Simulation summary

| crystal | space group | system | functional | remark | result |
|---|---|---|---|---|---|
| KMg4Sb3 | P4/mmm | neutral Sb vacancy (8-fold site), 32-atom cell | r2SCAN0 | doubtful | theoretical widest gap near the Fermi level 0.783 eV; theoretical gap between filled and empty levels 0.783 eV; net spin moment of the cell 1 μB |
| Cd8O16TiZr3 | P2, no. 3 | - | LDA | doubtful: it includes the strain energy of another functional's geometry | energy of mixing from Cd2TiO4 and Cd2ZrO4 in the P4322 structure 3.027 meV/atom |